{"compound": "C11b WSi2(110) / about 10 Å of melt-quenched TiN / C11b WSi2(110) junction", "system": "lowest-E of 3 small models, layers in order from the bottom up, parallel close-packed rows", "method": "r2SCAN", "remark": "a learned potential made the glass", "mean Bader charge of the interlayer's Ti atoms [e]": 1.73, "mean Bader charge of the interlayer's N atoms [e]": -1.68}